Computed values

formula	symmetry	system	method	remark	result
Co	P63/mmc	in biaxial tension in (10-10), equal strains in the plane, free along its normal	PBEsol	-	E_strain at 0.8% biaxial strain 1.9 meV atom⁻¹; E_strain at 2% biaxial strain 11.0 meV atom⁻¹; E_strain at 4% biaxial strain 40.9 meV atom⁻¹; E_strain at 6% biaxial strain 86.4 meV atom⁻¹
Ni2Al3	P-3m1	D513 structure, in shear on (10-11) along [-12-10], other stresses relaxed	r2SCAN	the indices depend on the axes' setting, which may be turned 180° about c from the usual one	E_strain at shear strain γ = 1.4% 0.8 meV atom⁻¹; E_strain at shear strain γ = 3.5% 4.9 meV atom⁻¹; E_strain at shear strain γ = 7% 19.6 meV atom⁻¹; E_strain at shear strain γ = 10.5% 43.3 meV atom⁻¹; E_strain at shear strain γ = 14% 75.3 meV atom⁻¹; E_strain at shear strain γ = 17.5% 114.2 meV atom⁻¹
Ru (ruthenium)	P63/mmc, #194	ordered substitutional alloy with Cu occupying 1/16 of the Ru sites, neutral Ru15Cu supercell, space group P-6m2, uniaxial tension along [0001], all other stress components relaxed	r2SCAN	run without spin, though a magnetic state lies lower at the highest stress	E_strain at tensile strain ε = 1% 2.1 meV atom⁻¹; E_strain at tensile strain ε = 2.5% 12.9 meV atom⁻¹; E_strain at tensile strain ε = 5% 48.9 meV atom⁻¹; E_strain at tensile strain ε = 7.5% 102.8 meV atom⁻¹; E_strain at tensile strain ε = 8.8% 134.3 meV atom⁻¹; E_strain at tensile strain ε = 10% 167.2 meV atom⁻¹
GeTe (germanium telluride)	R3m, #160	polar rhombohedral phase, (11-20)[-1101] shear, remaining stresses relaxed	r2SCAN	the structure may change to another form before the highest stress	E_strain at shear strain γ = 5.7% 9.3 meV atom⁻¹; E_strain at shear strain γ = 6.1% 10.6 meV atom⁻¹; E_strain at shear strain γ = 7% 13.7 meV atom⁻¹; E_strain at shear strain γ = 8.8% 20.5 meV atom⁻¹; E_strain at shear strain γ = 10.5% 28.2 meV atom⁻¹; E_strain at shear strain γ = 11.3% 31.9 meV atom⁻¹
HfSi2 (hafnium disilicide)	Cmcm, #63	C49 structure, axes c < a < b, in tension along [010], other stresses relaxed	r2SCAN	-	E_strain at tensile strain ε = 1% 0.8 meV atom⁻¹; E_strain at tensile strain ε = 2.5% 4.9 meV atom⁻¹; E_strain at tensile strain ε = 5% 18.8 meV atom⁻¹; E_strain at tensile strain ε = 7.5% 40.5 meV atom⁻¹; E_strain at tensile strain ε = 10% 68.9 meV atom⁻¹; E_strain at tensile strain ε = 12.5% 103.0 meV atom⁻¹
TiSi2 (titanium disilicide)	P6222, #180	C40 crystal, shear plane (11-21), shear direction [-12-1-3], cell otherwise free to relax	r2SCAN	-	E_strain at shear strain γ = 1.4% 1.1 meV atom⁻¹; E_strain at shear strain γ = 3.5% 6.6 meV atom⁻¹; E_strain at shear strain γ = 7% 25.8 meV atom⁻¹; E_strain at shear strain γ = 10.5% 56.0 meV atom⁻¹; E_strain at shear strain γ = 14% 94.2 meV atom⁻¹; E_strain at shear strain γ = 17.5% 136.8 meV atom⁻¹
CrSi2	P6222	C40 structure, in tension along [2-1-10], other stresses relaxed	r2SCAN	-	E_strain at tensile strain ε = 15% 225.2 meV atom⁻¹; E_strain at tensile strain ε = 17.5% 285.0 meV atom⁻¹; E_strain at tensile strain ε = 20% 344.7 meV atom⁻¹; E_strain at tensile strain ε = 22.5% 401.2 meV atom⁻¹
TiO2	P42/mnm	rutile-type structure, in tension along [001], other stresses relaxed	r2SCAN	past the first instability in r2SCAN	E_strain at tensile strain ε = 45% 1029.7 meV atom⁻¹
InP (indium phosphide)	F-43m, #216	ordered substitutional alloy with Al occupying 1/8 of the In sites, cell formula In7AlP8, SG F-43m, charge 0, shear plane (111), shear direction [11-2], other σ_ij = 0	r2SCAN	-	E_strain at shear strain γ = 21% 77.2 meV atom⁻¹; E_strain at shear strain γ = 24.5% 100.6 meV atom⁻¹; E_strain at shear strain γ = 28% 125.8 meV atom⁻¹; E_strain at shear strain γ = 31.5% 152.5 meV atom⁻¹; E_strain at shear strain γ = 35% 180.2 meV atom⁻¹; E_strain at shear strain γ = 38.5% 208.3 meV atom⁻¹
Ge3N4 (germanium nitride)	P63/m, #176	β-Si3N4 structure, uniaxial tensile stress along [2-1-10]	r2SCAN	-	E_strain at tensile strain ε = 1% 0.7 meV atom⁻¹; E_strain at tensile strain ε = 2.5% 5.3 meV atom⁻¹; E_strain at tensile strain ε = 5% 21.7 meV atom⁻¹; E_strain at tensile strain ε = 7.5% 49.3 meV atom⁻¹; E_strain at tensile strain ε = 10% 87.5 meV atom⁻¹; E_strain at tensile strain ε = 12.5% 135.2 meV atom⁻¹